Computed values

According to r2SCAN meta-GGA, LiCu2F4 (#227) (in the unit cell of LiAg2F4) has a net moment of 0.14 μB per atom. According to DFT-LDA, Ti3Au2In (#123) (remark: doubtful) has a net moment of 0.00 μB per atom. According to BEEF-vdW, CoRuNi2 (#25) (Pmm2-type ordering) has a net moment of 0.54 μB per atom. According to HSE06 hybrid DFT, RbCrI3 (#12) has a net moment of 0.80 μB per atom. According to DFT (PBEsol), VS (#186) (↑↑↓↓) has a net moment of 0.00 μB per atom. According to WC, Fe2CoPt3 (#10) has a net moment of 1.50 μB per atom. At the PBEsol+SOC level, NpSb (#123) shows a net moment of 1.97 μB per atom. According to r²SCAN+SOC, MnGa2 (#123) has a net moment of 0.71 μB per atom.